Computed values

| Formula | System | Theory | Remark | ¹⁷O C_Q [MHz] |
|---|---|---|---|---|
| low-density amorphous InGaZnO₄ (5.24 g/cm³) | O atom (bonded to 2 In and 2 Zn; 3.61 Å from the defect) at an O vacancy holding two H (charge +2; as one H on metal and a hydroxyl; the missing O was bonded to 2 Ga and 2 Zn; nearest metals Ga at 1.8 Å, Ga at 1.9 Å, Zn at 2.6 Å, Zn at 3.4 Å and Zn at 3.6 Å) | HSE06 on r2SCAN geometries | such values missed their lab check; a learned potential made the glass; includes a lasting rearrangement of the glass | -3.07 |